With DFT (r2SCAN), we obtain for the (210) facet of Mn$_{2}$Ga$_{5}$ intermetallic (P4/mbm, #127) a surface energy of 0.98 J/m2.
With DFT (r2SCAN), we obtain for the (103) surface of Ca2ZrF8 (I-42m) (remark: perhaps lowered by a distortion) a surface energy of 0.53 J/m2.
With r2SCAN+rVV10, we obtain for the (013) surface of AsCl3 (P212121) a surface energy of 0.11 J/m2.
Calculations on the L12 CuNi$_{3}$ (100) surface with DFT (r2SCAN) yield a surface energy of 2.32 J/m2.